DFT results

| Compound | Symmetry | System | Functional | Remark | Result |
|---|---|---|---|---|---|
| GaN | - | pair made of a Li-for-Ga substitution and a B-for-Ga substitution (Li_{Ga}–B_{Ga}), charge -1, spin 1/2, about C1 symmetry, nucleus: Ga with 4 N at 1.92 to 2.02 Å, 2.02 Å from the atom with the most spin | DD-PBE0 on HSE06 geometries | the isotropic part lacks core polarization | A_iso(⁶⁹Ga) -84.0 MHz; b(⁶⁹Ga) (axial hf term, A∥ = a + 2b) -2.44 MHz |
| α-cristobalite SiO2(101) with 4.9 NH2 per nm² | - | etch step (*O)3Si(NH2) + HCl(g) → (*O)3SiCl + NH3(g) (HCl replacing NH2), 1.63 nm² cell | r²SCAN+rVV10 | the surface is metastable, as it has a lower form | vacuum-aligned HOMO level of the starting slab -5.93 eV; pre-reaction lowest unoccupied energy level of the slab with respect to vacuum -0.50 eV; position of the slab's highest occupied electronic level after the step and loss of any gaseous product (vacuum level set to zero) -5.96 eV; E_LUMO of the reacted slab (E_vac = 0, any gas product removed) -0.74 eV |
| CdSe | F-43m, no. 216 | - | r²SCAN | - | Bader charge of Se on the site beside 4 Cd -0.80 e; Bader charge of Cd on the site beside 4 Se 0.80 e |
| three-layer MoS2/MoS2/WS2 van der Waals heterostructure in the AbA CaC AcA configuration (listed from the bottom up) | - | sites lettered from the bottom, anions in capitals, strained to a common lattice | optB86b-vdW | not checked against measurements; this method probably binds layers somewhat too strongly | interlayer adhesion energy per interface 25.27 meV Å⁻² |
| *CH3CH(CH2)CH3 → *CH3C(CH2)CH3 + *H on the Al/Ru-terminated RuAl(110) facet | - | - | rev-vdW-DF2 | not checked against measurements | ΔE_rxn (species adsorbed separately) -0.44 eV |
| W | Im-3m, no. 229 | randomly distributed substitutional Hf on W sites, 3.0 per 100 lattice sites | GGA-PBEsol | - | shortest Hf–Hf distance 2.79 angstrom; d_min(Hf–W) 2.73 angstrom; shortest W–W distance 2.65 angstrom |
| amorphous gallium-zinc oxide (1:5 Ga:Zn) | - | O atom (bonded to 4 Zn; 2.65 Å from the defect) at interstitial H (charge +1; as a hydroxyl; nearest metals Zn at 2.4 Å, Zn at 2.5 Å, Zn at 2.5 Å, Zn at 2.6 Å and Zn at 2.8 Å) | r²SCAN | such values missed their lab check; a learned potential made the glass; includes a lasting rearrangement of the glass; the sign means little, as η is near 1 | nuclear quadrupole coupling constant C_Q of ¹⁷O 1.78 MHz; η_Q 0.93 |
| NbN | P-6m2, no. 187 | Ag diffusion via vacancies, on N's site, paired with a vacancy of N | RPBE on r²SCAN geometries | not checked against measurements; the host rearranges differently round the pair and the lone vacancy | binding energy of the solute–vacancy pair (positive values mean binding) 0.79 eV |
| a-InGaZnO4 terminated by OH at an areal density of 6.9 nm⁻² | - | band of the O-H stretch of hydrogen-bonded OH bonded to two Zn (one mode per cell) at the reacting site before the step O-H* + O-SiH2(NHtBu)* → (O)2SiH2* + tBuNH2 (earlier: SiH2(NHtBu)2 binds at O-H and loses NHtBu as tBuNH2), 1.2 nm² cell | r²SCAN+rVV10 | such values missed their lab check in r2SCAN+rVV10; one small patch, and a learned potential made the glass; rough for a hydrogen-bonded group | anharmonic wavenumber ν̃_anh (Morse approximation) 3474 cm⁻¹ |
| TaCl5 on Al-terminated Al3Ta(110) with 17.2 preadsorbed Al atoms per nm² | - | 1.4 nm² cell | rev-vdW-DF2 | an adsorbed state may be short-lived | shortest adsorbate-to-substrate Ta–Al bond distance 2.95 angstrom; shortest adsorbate-to-substrate Cl–Al bond distance 2.34 angstrom; r_max(Ta–Cl), adsorbate-internal bonds 2.48 angstrom |
| regular Si-Si bond near the SiO2/strained-Si0.5Ge0.5(001) interface (lattice-matched in plane to Si) | - | 1.6 Å into the Si0.5Ge0.5 from interface 1, total charge 0, reaction: Si-Si + HCl → Si-Cl + H-Si | HISS | one path at one site in one model; more than one step, with one saddle converged; not checked against measurements | saddle-point energy relative to the neutral site and HCl at infinite separation 2.28 eV |
| Ta2AlC | P63/mmc | Pd migration by the vacancy mechanism, on Al's site, paired with a vacancy of Al | r²SCAN | - | transition-state palladium magnetic moment 0 μ_B; relaxation volume ΔV_rel at the transition state 2.3 Å3; minimum Pd-Al distance at the transition state 2.43 angstrom; minimum Pd-Ta distance at the transition state 2.63 angstrom |
| In-Ga-Zn oxide (amorphous, 1:2:1 metal atomic ratio) | - | O atom (bonded to 2 Ga and 1 Zn; 3.63 Å from the defect) at interstitial H (charge -1; as a hydroxyl; nearest metals Ga at 2.4 Å, Ga at 2.5 Å, In at 3.1 Å, Ga at 3.3 Å and Ga at 3.3 Å) | r²SCAN | not checked against measurements; a learned potential made the glass; metals trap two of the electrons, and in HSE06 such forms are almost never as stable as charge +1; includes a lasting rearrangement of the glass; without the cell's charged background, about 0.2 eV higher per unit of positive charge; with the core hole its sign may differ | initial-state oxygen 1s core-electron binding energy minus its mean value in the film without defects 0.56 eV; ΔE_B(O 1s, initial state) with respect to the same site in the defect-free cell 0.12 eV |
| bare Cu(100) surface | - | Mg atom (in C5H5Mg; bonded to 5 C, and to 4 Cu of the surface) of reacted MgCp2 (split into C5H5Mg (on Cu) and C5H5 (on Cu)), coverage 0.99 per nm² | RPBE ΔSCF on r²SCAN+rVV10 geometries | not checked against measurements; other products may be lower | core-level Mg 2p3/2 binding-energy shift (relative to Mg bonded to 10 C in gaseous MgCp2, after adding the adsorbate-free surface's work function) -2.29 eV |
| Si | - | pair made of a substitutional Te dopant and a substitutional Pt dopant (Te_{Si}–Pt_{Si}), net spin 0 μB at charge +2 and 1 μB at charge +1 | HSE | such values missed their lab check | reorganization energy in charge state +2, from the optimized geometry of charge state +1 0.14 eV; S (q = +2, from the q = +1 geometry) 7.9; energy of the effective phonon mode at charge +2, 1D configuration coordinate for the +2/+1 transition 17 meV; reorganization energy in charge state +1, from the optimized geometry of charge state +2 0.13 eV; S (q = +1, from the q = +2 geometry) 7.9; energy of the effective phonon mode at charge +1, 1D configuration coordinate for the +2/+1 transition 17 meV |
| Si2H6-adsorbed slab of hydroxylated β-Ga2O3(010) with 5.8 terminal OH and 5.8 bridging OH per nm² | - | coverage 0.73 per nm², intact | r²SCAN+rVV10 | not checked against measurements | E_ads (negative for stable adsorption) -0.50 eV |
| ferroelectric orthorhombic HfO2 | - | pair made of a Ta-for-Hf substitution and a Sr-for-Hf substitution (Ta_{Hf}–Sr_{Hf}), charge -2, spin 1/2, about C1 symmetry, nucleus: Ta with 7 O at 1.90 to 2.30 Å, part of the defect and with the most spin | r²SCAN on HSE06 geometries | transition-metal guests' couplings missed their lab check; the electron may be partly the host's own; the orbital term is left out, and may be large; the isotropic part lacks core polarization; in a test radical the isotropic part was over 25% off the all-electron value | dipolar hyperfine coupling constant of ¹⁸¹Ta (T in A∥ = a_iso + 2T) -61.4 MHz |
| N_O defect near the interface between amorphous Al2O3 and the amorphous InGaZnO4 beneath it | - | 0.6 Å into the amorphous InGaZnO4 from interface 2, at a site bonded to 1 Al + 1 Ga + 1 In | r²SCAN | one site in one model; the glass itself may hold the carrier; includes a wider rearrangement of the stack; not converged with the cell's size; an unsure charge correction; its depth differs with its charge; the same calculation in HSE06 missed its lab check | E(+5/+1) − E_V, with E_V of amorphous InGaZnO4 0.81 eV |
| ZnO | - | pair made of a Ga-for-Zn substitution and an Ag-for-Zn substitution (Ga_{Zn}–Ag_{Zn}), charge 0, atom: Ag with 4 O at 2.24 to 2.37 Å, part of the defect | HSE06 ΔSCF on r²SCAN geometries | such values missed their lab check, which had only other elements | ΔE_B(Ag 3d) relative to Ag_Zn (q = -1) 0.51 eV |
| 4H-SiC | P6_3mc, no. 186 | pair made of a Ti-for-Si substitution and a Sc-for-Si substitution (Ti_{Si}–Sc_{Si}), 4H polytype, charge 0, spin 1/2, on the quasi-cubic site of Si and the quasi-cubic site of Si, about C1 symmetry | r²SCAN on HSE06 geometries | - | total net spin on carbon atoms 0.88 electrons; total net spin on scandium atoms 0.10 electrons; total net spin on silicon atoms 0.03 electrons; total net spin on titanium atoms 0.00 electrons |
| Dy2O3 | Ia-3, no. 206 | Ru in an interstitial position (Ru_{i}) | r²SCAN with HSE06 band edges | a lower state may be missing; less sure for a partly filled d or f shell; a charge may not be stable; an unsure finite-size correction; the carriers may be the host's own; the host's gap may be too narrow | transition level ε(5+/4+) measured from the VBM 0.23 eV; transition level ε(5+/4+) measured down from the CBM 5.22 eV |
| Hf0.5Zr0.5O2:(Sc,H) in the polar Pca2₁ phase, 3.12% cation-site Sc and 1.56% anion-site H | - | stress-free, one quasi-random Zr16Hf15ScO63H cell, single domain, axis 1 the long one and 3 along the polarization as counted from fluorite | r²SCAN+rVV10 | not checked against measurements | e33 piezoelectric coefficient -1.43 C/m2; e31 piezoelectric coefficient -1.53 C/m2; e32 piezoelectric coefficient -1.61 C/m2; e15 piezoelectric coefficient -0.24 C/m2; e24 piezoelectric coefficient 0.65 C/m2 |
| bare bixbyite In2O3(111) slab | - | etch step ClF3(g) → ClF2 (on 1 In and 1 O) + F (on 2 In) (ClF3 breaking its Cl-F bond), 1.78 nm² cell | rev-vdW-DF2//r²SCAN+rVV10 | not checked against measurements; a lower path may exist | backward activation energy E_a,b 2.08 eV |
| In-Ga-Zn oxide (amorphous, 1:1:2 metal atomic ratio) | - | Ga atom (bonded to 4 O; 3.70 Å from the defect) at an O vacancy (charge +2; the missing O was bonded to 2 Ga and 1 Zn; nearest metals Zn at 2.6 Å, Ga at 2.9 Å, Ga at 3.0 Å, Zn at 3.1 Å and Zn at 3.2 Å) | HSE06 on r²SCAN geometries | such values missed their lab check; a learned potential made the glass; includes a lasting rearrangement of the glass; the sign means little, as η is near 1 | ⁷¹Ga quadrupole coupling C_Q (eQV_zz/h) -22.3 MHz |